Calculated properties

CHOH(ads) on Ir(211) by rev-vdW-DF2 -> shortest C–Ir bond length between adsorbate and surface 2.09 Å, length of the C–H bond in the adsorbed state 1.10 Å, length of the C–O bond in the adsorbed state 1.35 Å, length of the O–H bond in the adsorbed state 0.99 Å